Calculated properties

At the LAK on r2SCAN geometries level, an O atom (bonded to 3 In and 1 Zn at 1.92 to 2.24 Å) in a-InGaZnO (In:Ga:Zn = 4:2:3) (quenched sample no. 3, free of defects) (remark: such values missed their lab check; a learned potential made the glass) shows a ¹⁷O quadrupolar coupling constant C_Q of 2.62 MHz.
According to RPBE, the hcp Ru(0001) / 1 atomic plane of bcc Mo(110) / hcp Ru(0001) junction (listed from the bottom up, matched at 15:14:15 surface cells, strained by up to 1.8%, each crystal's close-packed rows turned from the last one's by 11° then 11°) (remark: the same calculation in r2SCAN missed its lab check; an idealized interface; a layer is distorted or partly rebuilt) has an adhesion energy of the Mo/upper Ru interface of 4.82 J/m^2.
At the HSE06 hybrid DFT level, an O vacancy (charge +1; the missing O was bonded to 2 Ga and 1 Zn; nearest metals Ga at 1.8 Å, Ga at 1.8 Å, Zn at 2.1 Å, Zn at 2.9 Å and Zn at 3.6 Å) in amorphous InGaZnO4 of low density (5.24 g/cm³) (remark: not checked against measurements; a learned potential made the glass; the structure isn't a minimum in HSE06) shows an energy with respect to the mean of the two adjacent charge states (positive means this state is never stable) of 1.08 eV.
According to r2SCAN meta-GGA, a Zn atom (bonded to 4 O; 3.38 Å from the defect) at an O vacancy (charge 0; the missing O was bonded to 2 In and 1 Zn; nearest metals Zn at 1.6 Å, In at 1.9 Å, In at 2.3 Å, Zn at 2.7 Å and Zn at 3.1 Å) in a-In-Zn-O (cation ratio In:Zn = 1:3) (remark: not checked against measurements; a learned potential made the glass; it may ionize in a larger cell; with the core hole its sign may differ) has an initial-state Zn 1s core-level shift (CLS) from the mean Zn binding energy in the defect-free film of 0.19 eV and a defect-induced initial-state shift in the Zn 1s binding energy of the same atom of 0.01 eV.
At the ωB97M-V//ωB97X-D3(BJ) level, the gas-phase dissociative ionization e⁻ + AlH2(NMe3) → AlH(NMe3)⁺ + H + 2 e⁻ (remark: not checked against measurements) shows a thermochemical threshold at 0 K of 8.66 eV.
According to rev-vdW-DF2//r2SCAN+rVV10, AlCl3/β-Si3N4(0001) with 6.0 Cl nm⁻² and 6.0 NH nm⁻² (non-dissociative adsorption, θ = 0.67 nm⁻²) (remark: not checked against measurements) has an E_ad referenced to 0.5 Al2Cl6 of 0.21 eV.
At the DD-r2SCAN level, migration of the N(O)–V(O) pair in sapphire (aluminum(III) oxide) (path: the lowest for long-range travel, charge -1) (remark: a rival form or path lies close; not checked against measurements) shows a lowest principal value of the elastic dipole difference, saddle point minus orientation-averaged ground state (positive = expansive) of 2.4 eV, a ΔP_2 (ΔP_1 ≤ ΔP_2 ≤ ΔP_3), principal values of the saddle-point elastic dipole minus the orientation-averaged ground-state dipole, positive = expansive of 9.7 eV and a largest eigenvalue of ΔP_ij = P_ij(saddle) − ⟨P_ij(ground state)⟩ averaged over orientations (positive for lattice expansion) of 13.6 eV.
At the r2SCAN meta-GGA level, a Tc-for-Al substitution in aluminium nitride (ground-state configuration in each charge state) (remark: not checked against measurements) shows an Ω_rel for q = +2 with E_F at the valence-band maximum of 5.0 Å³, a relaxation volume in charge state +2 with the Fermi level at the conduction band minimum of 18.5 Å³, a dE_f/dε_∥ ((001) biaxial strain, tension positive, charge state +2, E_F = E_VBM) of 54 meV/% and a ∂E_form/∂ε for [100] uniaxial loading with free lateral relaxation, tensile strain positive, charge +2, Fermi energy at the VBM of 19 meV/%.
At the RPBE//rev-vdW-DF2 level, *CH3C(CH3)NH → *CH3C(CH3)N + *H over Mo(110) shows an activation energy from the adsorbed reactant of 0.55 eV and an E_TS relative to the gas-phase reactant of -0.27 eV.
According to PBEsol ΔSCF on r2SCAN+rVV10 geometries, an N atom (in C2H6N; bonded to 2 C, and to Si of the surface) of reacted Sn(NMe2)4 (split into C7H21N3Sn (with CH3 from the slab, with no bond to the surface) and C2H6N (on Si)) on α-cristobalite SiO2(101) with a surface Si–CH3 density of 4.9 nm⁻² (0.61 nm⁻² coverage) (remark: not checked against measurements; other products may be lower) has a N 1s core-level shift (CLS) referenced to N with 2 C and one Sn as bonded neighbors in the isolated Sn(NMe2)4 molecule of -0.33 eV.
At the transition-state theory on ωB97M-V//r2SCAN+rVV10 level, the reaction O-H* + Hf(NMe2)4 → O-Hf(NMe2)3* + HNMe2 (Hf(NMe2)4 = tetrakis(dimethylamido)hafnium) at a full inhibitor layer of trimethoxy(phenyl)silane (bound by SiPh(OMe)3 + H* → SiC8H11O2* + CH4O; 2.5 per nm²) on amorphous HfO2 with 6.7×10¹⁴ OH/cm² (1.19 nm² supercell, gas pressure 10 Pa) (remark: not checked against measurements; from a constrained structure, not a true saddle; one patch of a glass that a learned potential made; with estimated vibrations) shows a log10 of the rate constant from the adsorbed state in s⁻¹ at 250 °C of -31.8.
According to transition-state theory with Eckart tunneling on CCSD(T)//ωB97X-D3(BJ), the oxidative addition reaction CuI + H2 → CuH2I in the gas phase (remark: the same calculation in ωB97M-V missed its lab check on rates; a large T1 diagnostic; needs a change of spin, so may be far slower; may be far slower at low pressure; a path in another spin may be far faster; its basis overbinds saddles with such heavy atoms, so the barrier is probably too low) has a base-10 logarithm of the bimolecular rate constant in cm³ molecule⁻¹ s⁻¹ for the triplet path at 100 °C in the high-pressure limit of -56.2, a base-10 logarithm of the bimolecular rate constant in cm³ molecule⁻¹ s⁻¹ for the triplet path at 200 °C in the high-pressure limit of -46.5, a base-10 logarithm of the bimolecular rate constant in cm³ molecule⁻¹ s⁻¹ for the triplet path at 300 °C in the high-pressure limit of -40.1 and a base-10 logarithm of the bimolecular rate constant in cm³ molecule⁻¹ s⁻¹ for the triplet path at 400 °C in the high-pressure limit of -35.6.
At the r2SCAN (VASP) level, B on In's site at the intrinsic stacking fault on (111) in InP (space group F-43m) (charge 0) shows a relaxation volume far from the fault of -37.8 Å³.
According to r2SCAN+rVV10, a surface Ru atom (bonded to 9 Ru, and to Cl of the adsorbate; 1.2 Å below the adsorbate-free surface's top heavy atom; one of 2 alike) beside intact adsorbed HfCl4 on Ru(0001)-(2×2) with 0.25 ML of O in hcp sites (0.99 nm⁻² coverage) has a min. Ru-Ru bond distance of 2.59 Å, a largest bonded Ru–Ru distance of 2.73 Å and a d(Ru–Cl_ads) of 2.49 Å.
At the HISS level, O vacancy in the vicinity of the a-In3GaZn2O8/a-HfO2 interface (a-In3GaZn2O8 side, 2.9 Å from interface 1, local coordination 2 Ga + 2 In) (remark: one site in one model; shallow levels aren't counted; includes a wider rearrangement of the stack; a lower structure may be missing) shows an energetically favored charge state with the Fermi level at the top of the valence band of amorphous In3GaZn2O8 of 2 e and a stable charge state at the CBM of amorphous In3GaZn2O8 of 0.00 e.
According to r2SCAN meta-GGA, polar orthorhombic ZrO2 (space group 29) with cation-site Ba at 3.12% and compensating O vacancies on 1.56% of the O sublattice (Zr31BaO63 SQS (one configuration), (111) film, in-plane strain 0% biaxial, single domain, long axis labelled 1, polarization axis labelled 3 with its sense taken from the fluorite parent) (remark: not checked against measurements) has a C44 of 83 GPa, a C55 of 77 GPa and a C66 of 108 GPa.
At the transition-state theory on rev-vdW-DF2//r2SCAN+rVV10 level, 1,2-ethanedithiol adsorbed on bare Cu(111) (0.88 nm² cell, gas at 10 Pa) (remark: this method missed its lab check on desorption) shows a base-10 logarithm of the equilibrium fractional coverage of the intact adsorbate at 250 °C, without reactions of -4.6.
At the ωB97M(2)//PBE0-D3(BJ) level, the gas-phase reaction Ag(iPrCp) → Ag + iPrCp (remark: not checked against measurements) shows a BDE at 298 K of 144.2 kJ/mol.
At the r2SCAN+rVV10//rev-vdW-DF2 level, the reaction TaCl5* + Si* → TaCl4* + SiCl* on Si-terminated TaSi2(10-12) (remark: this method puts whole depositions too far uphill) shows a ΔE_rxn (species adsorbed separately) of -0.39 eV.
At the RPBE//rev-vdW-DF2 level, Ir(CO)3* → Ir(CO)2* + CO* on Ir(111) shows an activation energy from the adsorbed reactant of 0.05 eV.
According to rev-vdW-DF2, formation of cyclo[CH2CH2CH2CH2CH]* and H* from cyclo[CH2CH2CH2CH2CH2]* on the NiAl(110) facet with Al/Ni termination has a C-H bond length in the transition state (breaking bond) of 1.74 Å, a ν‡ (magnitude of the imaginary frequency, fixed slab) of 889 cm^-1, a Bader charge on the adsorbate in the transition state (net) of -0.27 e and a ΔZPE‡ (forward) of -0.17 eV.
According to r2SCAN + Boltzmann transport with a constant mean free path, beta-nickel diarsenide (at the r2SCAN equilibrium geometry, lattice constants ordered c < a < b) (remark: this method missed its lab check; the mean Hall coefficient's sign depends on the scattering that is assumed) has an ordinary R_H (B ∥ a, B → 0, 295 K) of -0.678 ×10⁻¹⁰ m³/C, a 295 K ordinary Hall coeff. (low field, B along b, − for electrons, + for holes) of -0.541 ×10⁻¹⁰ m³/C, a low-field ordinary Hall coefficient R_H at 295 K for B ∥ c of -4.66 ×10⁻¹⁰ m³/C and an orientationally averaged weak-field ordinary Hall coefficient at 295 K of -1.96 ×10⁻¹⁰ m³/C.
At the r2SCAN molecular dynamics level, one impact of a neutral 50 eV Ar atom on Cl/Si(100)-(2×1) (two Cl per dimer, one on each atom) (incident at 75° from the normal, on a line that passes 1.52 Å from Cl 1.9 Å above the top and 0.90 Å from Cl 1.9 Å above the top, slab at 0 K, depths below the host's highest atom, negative above it) (remark: one trajectory, not a mean) shows an E_k(projectile) at t = 119.5 fs of 41.31 eV.
At the r2SCAN meta-GGA level, interstitial hydrogen in amorphous Ga2O3 (H attached to Ga at a distance of 1.57 Å, q = -1, no O closer to H than the one at 2.47 Å) (remark: a learned potential made the glass; this method's wavenumbers just missed their lab check) shows a frequency of the highest harmonic H mode of 1850 cm^-1 and a Bader atomic charge of H of -0.43 e.
According to r2SCAN meta-GGA, O in an interstitial position in IrAl (space group Pm-3m, cubic) (most stable position, O coordination: 2 Al + 2 Ir) (remark: the real crystal is probably full of vacancies, unlike this ideal one) has an O LVM energy (lowest of 3 modes, fixed host) of 54 meV, an energy quantum of the second-highest of the three localised oxygen vibrations with the host held fixed of 72 meV and a highest vibrational mode energy ħω of O (host atoms fixed) of 87 meV.
According to RPBE on r2SCAN+rVV10 geometries, the short-circuited TaC(111)/wz-AlN(0001)/TaC(111) heterostructure with each electrode terminated by its Ta plane (t_FE = 8 cation layers, TaC (rock salt) strained to the FE, abrupt interfaces, single domain) (remark: the same calculation in r2SCAN+rVV10 missed its lab check; includes any change in the interface's bonding) has a ferroelectric modulation of the electron barrier height (polarisation away from minus towards the electrode) of 0.78 eV.
At the ωB97M-V/SMD//B3LYP-D4 with 12 explicit outer waters level, the addition of one HO2⁻ ligand to [Co(HO2)(H2O)5]⁺ in water to form neutral [Co(HO2)2(H2O)3] with loss of 2 H2O (ligand, in any protonation state: peroxide) (remark: this method missed its lab check; the method's mean absolute error on like measurements is 1.8 log units) shows a binding constant expressed as log10 K at 25 °C of -0.2 and a standard Gibbs free energy of reaction at 25 °C of 1.3 kJ/mol.
According to r2SCAN meta-GGA, an O atom (bonded to 2 Ga and 1 Zn; 3.09 Å from the defect) at an O vacancy (charge 0; the missing O was bonded to 2 Ga and 1 Zn; nearest metals Zn at 1.6 Å, Ga at 1.6 Å, Ga at 2.7 Å, Zn at 3.7 Å and Ga at 3.7 Å) in amorphous Ga-Zn oxide (Ga:Zn = 1:1) (remark: such values missed their lab check; a learned potential made the glass) has a ¹⁷O quadrupolar coupling constant C_Q of 4.18 MHz and a quadrupolar asymmetry parameter η_Q of 0.53.
According to dielectric-dependent range-separated hybrid r2SCAN, In adatom on free-standing monolayer h-BN (remark: a further charge may be stable) has an equilibrium charge state at midgap of 0.00 e, an upper end of the range of stable charges of 1 e and a lowest thermodynamically stable charge state of -1 e.
At the r2SCAN-D4//ωB97X-D3(BJ) level, the WH2 + F channel of gas-phase WH2F dissociation (remark: not checked against measurements) shows a bond cleavage energy at 0 K of 5.86 eV.
According to HSE06 on r2SCAN+rVV10 geometries, perovskite-phase CaTiO3 with Hf occupying 4 of the Ti sites in 8 formula units (one special quasirandom structure, stress-free, space group P1) (remark: not checked against measurements) has a theoretical band gap of 4.55 eV.
According to r2SCAN+rVV10//rev-vdW-DF2, AlHBr2 adsorbate on Al-terminated γ-TiAl (110) (remark: the same calculation in rev-vdW-DF2 missed its lab check on binding energies; the slab's lower magnetic state isn't used) has a harmonic Gibbs free energy of adsorption at 10 Pa and 200 °C of -0.98 eV, a harmonic Gibbs free energy of adsorption at 10 Pa and 300 °C of -0.71 eV and a harmonic Gibbs free energy of adsorption at 10 Pa and 400 °C of -0.45 eV.